InAlPAs (space group P3m1) by r2SCAN+D3(BJ) (remark: doubtful) -> mean electron mass 0.36 m_e
SeO2 (space group P212121, orthorhombic), +1.2% [100]/[001] shear strain by rev-vdW-DF2 -> mean electron mass 0.85 m_e
ordered Sr0.75Ca0.25O3 (space group C2, monoclinic), +1.8% [010]/[001] shear strain by hybrid DFT (HSE06) -> mean electron mass 1.26 m_e
C6H6Br2N2O (space group P-1, triclinic), lattice parameters set to C6H6I2N2O values by HSE06+D3 -> mean electron mass 3.03 m_e
Ag3HfF7 (space group Cm, monoclinic), under uniaxial strain of +2.4% in the [100] direction, other dimensions fixed by DFT (r2SCAN) -> mean electron mass 0.65 m_e
Zr2PdS6 (space group P-1), on the lattice of Ti2PdS6 by HSE06+D3 -> mean electron mass 0.53 m_e
Sn6H16O4P2 (space group P-1), -0.75% biaxial strain in the (100) plane by optB88-vdW -> mean electron mass 0.54 m_e
HfZrSiO6 (space group I4mm) by r2SCAN+rVV10 -> mean electron mass 0.30 m_e